We ran r²SCAN+U on tetragonal VOF (I4/m, no. 87) and found that its heat of formation is -2.81 eV per atom. We ran HSE06+D3 on BiOF2 (P-1) and found that its magnetization M is 0.00 μ_B/atom. We ran r²SCAN+U on MgFeV4O12 (C2/c) and found that its shear elastic modulus is 27 GPa and its elastic modulus is 68 GPa. When cubic Hg2Ge2O7 (Fd-3m, no. 227) is calculated with r²SCAN+rVV10, the magnetization M is 0.18 μ_B/atom. When orthorhombic Zn2Ga2O5 (Imm2, no. 44) is calculated with HSE06, the calculated energy gap is 2.79 eV. When monoclinic Sc3C4 (P2/c, no. 13) is calculated with r2SCAN, the shear elastic modulus is 93 GPa and the elastic modulus is 231 GPa. When NaNiIO6 (P312) is calculated with r²SCAN+U, the incompressibility is 70 GPa. When orthorhombic Cu3Se4 (Amm2, no. 38) is calculated with r2SCAN, the ρ is 5.83 g/cc, the E_hull (compound itself excluded from the hull) is 78 meV atom⁻¹, the cohesive energy (E_coh) is 3.21 eV per atom and the total DOS at the Fermi energy is 0.26 per eV per atom. When orthorhombic RbBa3O2 (Pmmn, no. 59) is calculated with r2SCAN, the calculated energy gap is 0.00 eV. When MgRh2Se4 (Fd-3m) is calculated with HSE06, the calculated energy gap is 1.58 eV. We ran r²SCAN+rVV10 on the monoclinic Cs2TlAs4P3 (22-1) surface (Cc, no. 9) and found that its surface energy σ is 0.22 J m⁻². When monoclinic CrF2 (P2_1/c, no. 14) is calculated with HSE06, the magnetization M is 0.00 μ_B/atom. When cubic LiPd2As (Fm-3m, no. 225) is calculated with PBEsol, the magnetization M is 0.00 μ_B/atom. When trigonal Ta9Os8AuSn3Sb6 (P31m, no. 157) is calculated with r2SCAN, the heat of formation is -0.28 eV per atom. When orthorhombic C10H2F3 (Amm2, no. 38) is calculated with r2SCAN, the width of the transparency window above the lowest plasmon is 1.12 eV, the width of the hyperbolic energy window is 1.28 eV, the C* is 42, the L* is 40, the redness (a*) is 33 and the CIE 1976 colour parameter b* is 26. We ran r²SCAN+rVV10 on tetragonal ZnCN2 (I-4m2, no. 119) and found that its incompressibility is 94 GPa.